At the HSE06 level, MoCo₇ (P6̄m2, No. 187) (remark: doubtful: the run may have ended in a false, metastable or unconverged electronic or spin state) shows a lowest ω_opt(Γ) (< 0 if imaginary) of -525.0 1/cm.

According to rVV10, C10H24N2NiO6 (C2) (at 4 GPa) has a lowest ω_opt(Γ) (< 0 if imaginary) of -40.77 1/cm.

At the r2SCAN level, 36H-silicon carbide (P3m1, No. 156) shows a lowest ω_opt(Γ) (< 0 if imaginary) of 27.07 1/cm.

According to HSEsol, MoAl₅ (R32, No. 155) has a lowest ω_opt(Γ) (< 0 if imaginary) of 175.0 1/cm.

At the MACE-MPA-0 (machine-learned potential) level, Sr₂WO₄ (I4/mmm, No. 139) shows a lowest ω_opt(Γ) (< 0 if imaginary) of 70.16 1/cm.

At the rVV10 level, monoclinic benzene (C₆H₆) (at a pressure of 1.5 GPa) shows a lowest ω_opt(Γ) (< 0 if imaginary) of 53.84 1/cm.

According to PBEsol, BaAuZn₂Ge (I4mm, No. 107) has a lowest ω_opt(Γ) (< 0 if imaginary) of 66.77 1/cm.

At the MACE-MPA-0 (machine-learned potential) level, Hf₂ZrNi₄Si₄ (Immm, No. 71) shows a lowest ω_opt(Γ) (< 0 if imaginary) of 78.61 1/cm.

At the SevenNet-l3i5 (machine-learned potential) level, MgInSnBi (P4mm) shows a lowest ω_opt(Γ) (< 0 if imaginary) of 18.00 1/cm.

According to PBEsol, Sc₂Rh₄Pd₂B (I4/mmm, No. 139) has a lowest ω_opt(Γ) (< 0 if imaginary) of 99.18 1/cm.

At the EAM (force field) level, PtAg₆ (I4/mmm, No. 139) shows a lowest ω_opt(Γ) (< 0 if imaginary) of 42.14 1/cm.

At the PBEsol level, LaYAl₂O₆ (R32, No. 155) shows a lowest ω_opt(Γ) (< 0 if imaginary) of -87.84 1/cm, an ε∞ (isotropic average) of 4.511, a mean long-wavelength refractive index of 2.124 and a birefringence Δn (ne − no) of -0.036.

According to SevenNet-l3i5 (machine-learned potential), Zr₂TiAg₃ (P4/mmm, No. 123) has a lowest ω_opt(Γ) (< 0 if imaginary) of 58.71 1/cm.

According to PBEsol, PbSn2S3 (P-3m1) has a lowest ω_opt(Γ) (< 0 if imaginary) of 44.93 1/cm.

According to HSE06, LaRu₂Zn₂C (P4/mmm, No. 123) has a lowest ω_opt(Γ) (< 0 if imaginary) of 110.4 1/cm.

According to PBEsol, Ba3Ga2Ge2 (Immm) has a lowest ω_opt(Γ) (< 0 if imaginary) of 49.60 1/cm.

According to PET-MAD-S 1.6 (machine-learned potential), Cs2K2HgSb2 (R-3m) has a lowest ω_opt(Γ) (< 0 if imaginary) of 15.94 1/cm.

According to MACE-MPA-0 (machine-learned potential), Ta₅Ni (P4/mmm, No. 123) has a lowest ω_opt(Γ) (< 0 if imaginary) of 53.48 1/cm.

According to PBEsol, rock-salt tantalum carbide (biaxial ε∥ = -1.6%, (001) plane) has a lowest ω_opt(Γ) (< 0 if imaginary) of 541.5 1/cm.

According to rigid-ion Morse (force field), alpha-cristobalite SiO2 (P41212) has a lowest ω_opt(Γ) (< 0 if imaginary) of 100.1 1/cm.

According to PET-OMat-S (machine-learned potential), ZnTlGaSe₂Te₂ (C2, No. 5) has a lowest ω_opt(Γ) (< 0 if imaginary) of 46.24 1/cm.

According to PBEsol, Bi₃O₄I (P4/mmm, No. 123) has a lowest ω_opt(Γ) (< 0 if imaginary) of 56.18 1/cm, an ε∞ (isotropic average) of 7.652 and a mean long-wavelength refractive index of 2.766.

According to PET-OMat-S (machine-learned potential), Zr₄RhMn (I422, No. 97) has a lowest ω_opt(Γ) (< 0 if imaginary) of 83.67 1/cm.

According to rVV10, C₉H₅N (P1̄, No. 2) (at a pressure of 1.5 GPa) has a lowest ω_opt(Γ) (< 0 if imaginary) of 37.90 1/cm.

According to PET-OMAD-S (machine-learned potential), AuPAs (P2₁3, No. 198) has a lowest ω_opt(Γ) (< 0 if imaginary) of 65.31 1/cm.

According to EAM (force field), Ti₂Co₂Al (Immm, No. 71) (remark: doubtful: it relaxed to a cell whose proportions differ from the given one's by over 8%) has a lowest ω_opt(Γ) (< 0 if imaginary) of -70.34 1/cm.

At the HSE06+D3(BJ) level, p-chloranil (C₆Cl₄O₂) shows a lowest ω_opt(Γ) (< 0 if imaginary) of 17.52 1/cm.

According to PET-MAD-S 1.6 (machine-learned potential), CsNa₂CdF₅ (Immm, No. 71) has a lowest ω_opt(Γ) (< 0 if imaginary) of -75.70 1/cm.

According to r2SCAN+D3(BJ), C20H20S2 (P-1) has a lowest ω_opt(Γ) (< 0 if imaginary) of 41.57 1/cm.

According to PET-MAD-S 1.6 (machine-learned potential), GaAl2B2P5 (R3m) has a lowest ω_opt(Γ) (< 0 if imaginary) of 76.18 1/cm.

According to LDA, RuAgCu₂ (P2/m, No. 10) has a lowest ω_opt(Γ) (< 0 if imaginary) of 71.87 1/cm.

According to PBEsol, MoRu₅Si₄ (P4/mmm, No. 123) has a lowest ω_opt(Γ) (< 0 if imaginary) of 50.64 1/cm.